{"compound": "alpha-Al2O3", "space_group": "R-3c, #167", "system": "nitrogen atom occupying an oxygen lattice site neighboring an aluminum vacancy defect, charge -1, spin 1/2, about C1 symmetry, nucleus: Al with 6 O at 1.84 to 1.96 Å, 2.72 Å from the atom with the most spin", "method": "HSE", "aluminum-27 nuclear quadrupole coupling eQV_zz/h [MHz]": 3.38, "EFG asymmetry parameter η": 0.72, "atomic spin population (Voronoi partitioning) [electrons]": 0.009, "site-projected net spin of s character (PAW sphere) [electrons]": 0.004, "net p-electron spin within the atom's projector augmented-wave sphere [electrons]": 0.004, "atomic d spin population ρ_d (PAW sphere) [electrons]": 0.001}
{"compound": "AlN", "system": "interstitial hydrogen atom, charge 0, spin 1/2, about C3v symmetry, nucleus: Al with 4 N at 1.89 Å, 3.8 Å from the atom with the most spin, mean of 3 alike", "method": "DD-PBE0 on HSE06 geometries", "remark": "this charge is never the stable one", "aluminum-27 nuclear quadrupole coupling eQV_zz/h [MHz]": 1.55, "atomic spin population (Voronoi partitioning) [electrons]": 0.003}